PET-MAD, on structures that it relaxed and DFT didn't predicts that the (10-12) surface of Ni2HfSb in P63/mmc (remark: on (10−12), with the saddle 0.29 eV below the gas) has a H2 dissociation barrier starting from the gas-phase molecule, with energies and relaxed structures from a machine-learned interatomic potential of 0.00 eV.

DFT-r2SCAN gives Zr2RuAl3 in P63/mmc a net magnetic moment μ of 0.09 μ_B/atom.